Computed values

[r2SCAN meta-GGA] Zr2Fe3Al [P63/mmc]: net magnetic moment μ = 0.00 μB/atom
[r²SCAN+D4] AgHgBr3 [P21/m], (20-1) surface (remark: perhaps lowered by a distortion): E_surf = 0.21 J m-2
[r2SCAN meta-GGA] Sr6In2O [Fm-3m]: ΔHf = -0.91 eV per atom
[r2SCAN meta-GGA] Sc4TaRu5 (110) surface [P4/mmm]: E_surf = 2.27 J m-2
[r2SCAN meta-GGA] lautite (CuAsS) [Pnma], (100) surface (remark: on (100), next to Cu): ΔE‡_diss(H2O*, r²SCAN) = 2.44 eV, Ea(H2O(g) dissociative adsorption, r2SCAN) = 1.84 eV, r2SCAN dissociative adsorption energy of H2O (adjacent fragments) = 1.69 eV, ETS for H2O dissociation in r2SCAN = 1.84 eV
[r²SCAN+rVV10] Cs6SI4 [R-3c], (12-32) surface: E_surf = 0.20 J m-2
[r2SCAN meta-GGA] LiNi6Ga6 (10-11) surface [P6/mmm], nonmagnetic calculation: work function = 4.11 eV
[r2SCAN meta-GGA] CaZn4O5 [P3m1]: r2SCAN electronic dielectric constant = 4.11
[r2SCAN meta-GGA] Mo12NiSi3 (001) surface [Pmmm]: adsorption energy of the undissociated N2 molecule with the r²SCAN meta-GGA = -1.70 eV
[RPBE] YMg10Ag2 [Fmmm]: adsorption energy of atomic hydrogen at the GGA-RPBE level = -0.203 eV, E_ads of CO (RPBE) = -0.90 eV, H adsorption energy minus CO adsorption energy (RPBE) = 0.70 eV
[r2SCAN meta-GGA] rock-salt PaAs: mean atomic volume = 24.2 Å³/atom
[r²SCAN, without spin-orbit coupling, at 300 K] MgGeO3 ilmenite: electron DOS mass = 0.36 m₀, hole density-of-states effective mass = 10.87 m₀
[r²SCAN+rVV10] Nd3GeTe2 [Fddd] (remark: 4f moments left out): net magnetic moment μ = 0.00 μB/atom
[r²SCAN+rVV10] CdZn2O3 [Cc]: net magnetic moment μ = 0.00 μB/atom
[QSGW with the vertex] Ba2ZnAs2 [Ibam]: QP energy gap at the vertex-corrected QSGW level = 1.55 eV, minimum direct band gap from QSGW with vertex corrections = 1.71 eV
[r2SCAN meta-GGA] Hf2Mo2C3 [C2/m], (001) surface: E_surf = 2.38 J m-2